Simulation summary

crystal	case	method	remark	result
InCp adsorbed on hydroxylated α-Al2O3(0001), with 15.3 bridging OH per nm²	coverage 0.73 per nm², intact	r2SCAN+rVV10	-	adsorbate net charge from Bader analysis 0.03 e; vacuum-level change caused by the adsorbate 0.44 eV
gaseous WOF2	name: difluorooxotungsten	ωB97M-V//ωB97X-D3(BJ)	-	E(triplet) − E(singlet) 0.28 eV
diffusion of host Ru atoms along the [1-210](10-12) STGB of HCP ruthenium	-	DFT-PBEsol	the same calculation in r2SCAN missed its lab check; may depend on the cell's width	activation energy in the easiest direction minus the bulk value -1.72 eV
amorphous In-Ga-Zn oxide (In:Ga:Zn = 4:2:3)	In atom (with a share of the trapped electrons; neighbours O at 2.12, 2.20, 2.21, 2.23 and 2.29 Å; nearest metal In at 2.81 Å; 2.09 Å from the defect) at an O vacancy (charge 0; the missing O was bonded to 3 In; nearest metals In at 1.5 Å, In at 2.1 Å, In at 2.5 Å, Zn at 2.8 Å and Zn at 3.3 Å)	DFT (r2SCAN)	a learned potential made the glass	defect-induced increase in the s-electron population of the atom's sphere 0.06
parallel bilayer of MgCl2 on H-MoTe2 with its upper layer shifted 5/6 of the cell's long diagonal from AbA AbC stacking	sites lettered from the bottom, anions in capitals, strained to a common lattice, AbA BcA is at 1/3	r2SCAN+rVV10	not checked against measurements	energy with respect to AbA BcA stacking 33.06 meV per unit cell; vertical distance between the nearest atomic planes of adjacent layers 3.781 Å; Δφ (electrostatic potential in vacuum, above minus below) 113.2 mV
splitting of surface-bound HF into adsorbed fluorine and hydrogen atoms on Si-terminated CoSi2(111)	-	harmonic transition-state theory on rev-vdW-DF2	this method missed its lab check on barriers	log10 k_fwd (s⁻¹) at 200 °C 9.7; log10 k_fwd (s⁻¹) at 300 °C 10.0; log10 k_fwd (s⁻¹) at 400 °C 10.3; log10 of the reverse rate coefficient in s⁻¹ per surface site at 300 °C, for unit coverages of the reacting species 0.4; reactive sticking coefficient at 300 °C (log10) -2.0
gas-phase ion-pair formation e⁻ + IrMeF3 → IrMeF2⁺ + F⁻ + e⁻	-	B2GP-PLYP-D3(BJ)//ωB97X-D3(BJ)	not checked against measurements; a ground state's spin is unsure	0 K thermochemical limit for the reaction 9.14 eV
NH* → H* + N* on C-precovered Rh(111) (4.0 C/nm²)	1.01 nm² cell	harmonic transition-state theory on r2SCAN+rVV10//rev-vdW-DF2	the same calculation in rev-vdW-DF2 missed its lab check on clean surfaces' barriers; the slab's lower magnetic state isn't used	log10 of the reverse rate coefficient in s⁻¹ per surface site at 300 °C, for unit coverages of the reacting species 5.3
BF3 adsorbate on hydroxylated hexagonal wurtzite ZnO(10-10) with surface densities of 3.0 nm⁻² terminal OH, 3.0 nm⁻² bridging OH and 3.0 nm⁻² H2O	coverage 0.75 per nm², intact	ωB97M-V//r2SCAN+rVV10	not checked against measurements	adsorption energy, negative when adsorption is favourable -1.56 eV
4-atom Rh cluster on the bare GaN(10-10) surface	lowest heaped or upright form	r2SCAN+rVV10	-	minimum Rh-Rh interatomic distance in the cluster 2.39 Å; d_min(N_surf) 2.12 Å; qB(cluster) 0.21 e; Hirshfeld-partitioned net spin moment on the supported cluster 3.9 μB; E_adh (vs. isolated cluster at its as-adsorbed geometry, positive if bound) 6.85 eV
P42/nmc tetragonal ZrO2:(Y,F), Y on 3.12% of cation sites, F on 1.56% of anion sites	stress-free, one quasi-random Zr31YO63F cell	r2SCAN+rVV10	not checked against measurements	polycrystalline bulk modulus in the Hill approximation 190 GPa; shear modulus (Voigt–Reuss–Hill average) 76 GPa
an intermediate of the gas-phase oxidative addition RhCl(PF3)2 + H2 → RhH2Cl(PF3)2	singlet, with both the old and the new bonds	PW6B95-D3(BJ)//ωB97X-D3(BJ)	not checked against measurements	enthalpy change from the free reactants at 298 K -39.4 kJ mol⁻¹